Simulation summary

SevenNet-l3i5 (machine-learned potential) gives HfC (hafnium carbide) in Fm-3m (on the lattice of TiC) (remark: without LO-TO splitting) a highest phonon wavenumber at q = 0 (without LO–TO splitting) of 620 cm^-1.
PET-OMAD-S (machine-learned potential) predicts that NiSi2 (nickel disilicide) in Fm-3m (-4.5% uniaxial strain along [001], other dimensions held) (remark: without LO-TO splitting) has a highest phonon wavenumber at q = 0 (without LO–TO splitting) of 388 cm^-1.
SevenNet-l3i5 (machine-learned potential) predicts that LuTaO4 (lutetium tantalate) in Pnc2 (remark: without LO-TO splitting) has a highest phonon wavenumber at q = 0 (without LO–TO splitting) of 801 cm^-1.
PBE+D3 gives α-cesium lead bromide (+3.6% shear strain between [110] and [001]) (remark: without LO-TO splitting) a highest phonon wavenumber at q = 0 (without LO–TO splitting) of 99 cm^-1.
DFT (PBE) gives cubic lanthanum aluminate in Pm-3m (+4.5% biaxial strain in the (111) plane, other dimensions held) (remark: without LO-TO splitting) a highest phonon wavenumber at q = 0 (without LO–TO splitting) of 553 cm^-1.
MACE-MPA-0 (machine-learned potential) predicts that Rh3CaSrO8 in R3m (remark: without LO-TO splitting) has a highest phonon wavenumber at q = 0 (without LO–TO splitting) of 547 cm^-1.
MACE-MPA-0 (machine-learned potential) gives Sc2AuCdGe2 in Pmm2 (remark: without LO-TO splitting) a highest phonon wavenumber at q = 0 (without LO–TO splitting) of 223 cm^-1.
DFT (PBE) predicts that SnSi2Ge3 in I-4m2 (+3% biaxial strain in the (001) plane, other dimensions held) (remark: without LO-TO splitting) has a highest phonon wavenumber at q = 0 (without LO–TO splitting) of 345 cm^-1.